DFT results

## zinc-doped Hf$_{0.5}$Zr$_{0.5}$O$_2$ in the polar Pca2_1 phase, Zn on 6.25% of cation sites with compensating V_O on 3.12% of O sites, stress-free, one quasi-random Hf15Zr15Zn2O62 cell
r2SCAN+rVV10 results
remark: not checked against measurements
mean optical dielectric constant: 4.81

## free-standing (100) slab of tetragonal (P42/nmc) Hf$_{0.5}$Zr$_{0.5}$O$_2$ with 8 cation layers, indexed on a 3.6 × 3.6 × 5.2 Å cell, Hf and Zr in alternate planes, at +3% biaxial strain, bare
HSE06 on r2SCAN+rVV10 geometries results
remark: not checked against measurements; it may have no barrier to the lower form; only metastable; the k-mesh can miss a band edge
electron affinity from the bulk CBM, averaged over both surfaces: 1.82 eV